formula & space group & system & method & remark & result \\
\hline
gaseous CuI & - & name: copper monoiodide & B2GP-PLYP-D3(BJ)//ωB97X-D3(BJ) & not checked against measurements; probably a little low, as the bonds to iodine come out too short & vertical electron affinity 1.29 eV; anion vertical detachment energy 1.46 eV \\
cubic Pt & Fm$\bar{3}$m & B trapped at a vacancy, B next to 5 Pt, including the vacancy's formation, B taken from α-rhombohedral B & PBEsol on rescaled r2SCAN geometries & not checked against measurements; run without spin, though r2SCAN would give the crystal moments & solution energy (without zero-point energy) 0.39 eV \\
gas-phase dissociation AlH2(NHMe)⁺ → AlH2⁺ + NHMe & - & - & ωB97M-V//ωB97X-D3(BJ) & not checked against measurements & dissociation energy at 0 K 2.71 eV \\
amorphous 10:1:1 indium-gallium-zinc oxide & - & In atom (bonded to 6 O; 3.39 Å from the defect) at interstitial H (charge +1; as a hydroxyl; nearest metals In at 2.5 Å, In at 2.6 Å, Zn at 2.8 Å, In at 3.1 Å and Ga at 3.3 Å) & r2SCAN & such values missed their lab check, which had only other elements; a learned potential made the glass & quadrupole coupling C_Q of ¹¹⁵In 183 MHz; field-gradient asymmetry η 0.73 \\
amorphous Si$_{3}$N$_{4}$ with surface densities of 4.3 NH$_{2}$ and 4.3 NH per nm² & - & (cyclopentadienyl)trimethoxohafnium adsorbed on a full inhibitor layer of acetylacetone (enol) (bound by Hacac + NH2* → C5H7O2* + NH3; 3.4 per nm²), 1.16 nm² cell & r2SCAN+rVV10 & one patch of a glass that a learned potential made; the slab has a lower form & shortest distance from the molecule's Hf to an inhibitor's H 3.23 Å; height of the precursor's Hf above the undisturbed layer's top heavy atom 1.6 Å; net Bader charge of the adsorbed molecule 0.00 e \\
[Zr(NH$_{3}$)(OH)$_{2}$(H$_{2}$O)$_{5}$]2+ in water & - & dodecahedral, singlet & B3LYP-D4/C-PCM with no outer waters & - & O-H bond length of the most positive H 0.972 Å; zero-point energy 496.4 kJ/mol; coordination number of Zr 8 \\
the aqueous cleavage of the Si-N bond of Si(NH2)(OH)2-N(SiH3)2 (a cluster model of silicon nitride) by HF & - & 3 further explicit waters, etchant at 1 mol/L, associative path & LC-ωPBE-D3(BJ)/SMD//B3LYP-D4 & this method missed its lab check & Gibbs energy of the reactant complex relative to the separated reactants (25 °C) -2.6 kJ/mol; Gibbs energy of the first transition state relative to the separated reactants (Si-F forms, 25 °C) 23.8 kJ/mol; Gibbs energy of the first intermediate relative to the separated reactants (adduct, 25 °C) -31.4 kJ/mol; Gibbs energy of the second intermediate relative to the separated reactants (adduct, 25 °C) 42.3 kJ/mol; Gibbs energy of the third intermediate relative to the separated reactants (adduct, 25 °C) 25.1 kJ/mol; Gibbs energy of the fourth transition state relative to the separated reactants (Si-N breaks, 25 °C) 25.3 kJ/mol \\
wurtzite BeO with Zn on 16.7% of the cation sites & - & stress-free, one quasi-random Be40Zn8O48 cell, single domain & PBEsol & not checked against measurements & elastic constant C11 365 GPa; elastic constant C12 129 GPa; elastic constant C13 104 GPa; elastic constant C33 394 GPa; elastic constant C44 106 GPa \\